Crystal, Symmetry, Functional, N(E_F) [per eV per atom]
Ta₃Cr, P4/mmm, DFT (r2SCAN), 1.04
filled skutterudite CeFe₄Sb₁₂, -, DFT (r2SCAN), 0.22
MgZnGa4, Pmmm, DFT (r2SCAN), 0.34
Sr₂PdCu₃Ge₄, P4̄m2, DFT (r2SCAN), 0.44
Nb₂Rh₄Zn₃, C2/m, DFT (r2SCAN), 0.38
Sc₄RhAl, F4̄3m, DFT (r2SCAN), 0.76
Au₃Sn₂Bi, P2₁/m, DFT (r2SCAN), 0.43
Ca₂AgZn₇, P4̄m2, DFT (r2SCAN), 0.45
Lu₂Ni₃B₆, Cmmm, DFT (r2SCAN), 0.34
TiNbSb, I4/mmm, DFT (r2SCAN), 0.60
Mg₂Ni₃Si, P6₃/mmc, DFT (r2SCAN), 0.42
Mg₇Sn₅, C2/m, DFT (r2SCAN), 0.28
YNiCu₁₁, C2/m, DFT (r2SCAN), 0.38
Pt₃Cu, R3̄m, DFT (r2SCAN), 1.09
Mn2Pd9Ga, P4/mmm, DFT (r2SCAN), 0.77
BaCaMg2In2, P-3m1, DFT (r2SCAN), 0.48
La₈P₃OSe₄, R3̄m, r2SCAN+rVV10, 0.38
BaCaMgSn2, I-4m2, DFT (r2SCAN), 0.21
SrLa14Mg, P4/mmm, DFT (r2SCAN), 1.34
Y4Rh3Au, P4/mmm, DFT (r2SCAN), 0.51
Ba2Sr3Sn4, P21/c, DFT (r2SCAN), 0.89
Mg₂Ni₅B₂As, P4/mbm, DFT (r2SCAN), 0.46
MoMn₂, P6₃/mmc, DFT (r2SCAN), 0.75
YBi₂IrO₈, Cmmm, DFT (r2SCAN), 0.21